Calculated properties

MgTe (P6$_3$/mmc), at 6 GPa
functional: LDA
unit cell dimension a: 4.650 angstrom
lattice constant c: 5.809 angstrom
theoretical density: 4.637 g/cm3
average distance from each atom to its closest neighbor: 2.685 angstrom
minimum first-shell coordination distance d$_{min}$ of Mg: 2.685 angstrom
maximum distance from Mg to its first-shell neighbors: 2.904 angstrom
experiment: MgTe (wurtzite, P63mc) at ambient pressure: density = 3.85 g/cm³

GeBi$_2$Se$_2$Te$_2$ (I$\bar{4}$m2), at 4 GPa
functional: PBE
ΔV/V: -7.642 %

LiTaO$_3$ (R$\bar{3}$c)
functional: revPBE
calculated min. direct gap: 3.241 eV
experiment: LiTaO3 (R3c): smallest direct gap = 4.9 eV (298 K)

Ge$_2$ZrSnO$_6$ (Fm$\bar{3}$m)
functional: PBE
formation energy per atom: -1.52 eV/atom

Sc$_3$V$_3$Tl$_2$C$_2$ (P$\bar{4}$m2), +1% biaxial strain in the (110) plane
functional: LDA
N(E) within ~0.2 eV of E$_F$: 0.623 states/eV per atom
spin polarisation of the electronic states near the Fermi level: -2.10 %
maximum spin magnetic moment on a single atom: 1.188 Bohr magnetons

Sn$_2$InNbO$_6$ (Amm2)
functional: PBE
harmonic average of the effective mass of holes over crystal directions: 0.658 m_e

rock-salt LaN (Fm-3m)
functional: r2SCAN
formation energy per atom: -1.59 eV/atom
experiment: formation enthalpy = -72 kcal/mol (298 K)

MgZn$_2$Se$_3$ (P3m1)
functional: LDA
remark: doubtful; without LO-TO splitting
ω$_{max}$(Γ): 331 cm⁻¹